Q: What does r²SCAN give for neutral Ni_Te in Ni5InTe (P4/mmm, tetragonal) (28-atom cell, from the pure elements)?
A: The formation energy is 1.9 eV.

Task: estimate the PET-MAD-S 1.6 (machine-learned potential) result for Ba5AuAg4 (P4/mmm).
Answer: K_0 32 GPa

Task: estimate the r²SCAN result for Ir substituting for Bi in MgBi2O6 (P42/mnm) (1 in 8).
Answer: total magnetic moment per cell 1.926 Bohr magnetons and max. atomic spin moment m_s 0.876 Bohr magnetons

Task: estimate the HSE result for Se_O (site 4 of 4) in LaTaO4 (Cmc2_1, orthorhombic) (12.5% Se).
Answer: cell parameter a 3.930 Å, unit-cell parameter b 16.51 Å, length of lattice vector c 5.783 Å, average of the 2 shortest interatomic distances from the doping site 2.727 Å and relative change in volume per atom 12.78 %

Task: estimate the SOGGA result for La2Pt2SbP (P3m1).
Answer: near-Fermi-level density of states (DOS, window half-width ≈ 0.2 eV) 0.443 states/eV per atom

Q: What does LDA give for Si substituting for S (3-fold site) in chalcostibite CuSbS2 (Pnma) (1 in 16)?
A: The calculated HOMO-LUMO energy gap ΔE_HL is 0.000 eV.

Task: estimate the r²SCAN result for Pd3AgZn (C2/m, monoclinic).
Answer: near-Fermi-level density of states (DOS, window half-width ≈ 0.4 eV) 0.388 states/eV per atom

Task: estimate the r²SCAN result for the (100) surface plane of Hf2Ir (I4/mmm, tetragonal) (6.5 Å film).
Answer: near-Fermi-level density of states (DOS, window half-width ≈ 0.2 eV) 0.987 states/eV per atom

Task: estimate the r²SCAN result for SrPuO4 (R-3m).
Answer: total magnetic moment per atom 0.3 μB/atom

Task: estimate the HSE12s result for CoI3 (R-3, rhombohedral).
Answer: calculated band gap E_g 1.8 eV

Task: estimate the GGA-PBEsol result for In_Cr (site 2 of 2) in TiCrN2 (P-3m1, trigonal) (1 in 12) (remark: not the ground state).
Answer: substitution energy E_sub 2.4 eV

Task: estimate the r²SCAN result for AlGa3N3P (Pm).
Answer: average distance between Al and its 2 nearest neighbours 1.858 Å and average distance between Ga and its 2 nearest neighbours 2.012 Å

Task: estimate the AM05 result for ZnCdSe2 (Pmn2_1, orthorhombic) (remark: doubtful: it includes the strain energy of another functional's geometry).
Answer: mixing energy relative to ZnSe and CdSe in the P42/mnm structure 20.64 meV atom⁻¹

Task: estimate the vdW-DF-cx result for a freestanding sheet of Lu2PbCl2 (R-3m, rhombohedral) (1 layer).
Answer: work function φ 3.4 eV

Task: estimate the GGA-PBEsol result for neutral V_As (site 2 of 3) in GaAl6As7 (R3, rhombohedral) (56-atom cell).
Answer: total magnetic moment per cell 1 Bohr magnetons and max. atomic spin moment m_s 0.163 Bohr magnetons

Q: What does r²SCAN give for ZrTi3Ge2 (Fmm2, orthorhombic)?
A: The density ρ is 6.124 g/cc, the mean distance to the closest neighbouring atom is 2.663 Å, the cell parameter a is 5.174 Å, the unit-cell parameter b is 9.045 Å, the length of lattice vector c is 8.809 Å and the average distance between Zr and its 15 nearest neighbours is 3.091 Å.